First-principles data

Q: What does HSE12 give for Zn$_4$Hg$_2$Se$_4$TeS (Cm, No. 8)?
A: The calculated band gap is 0.99 eV.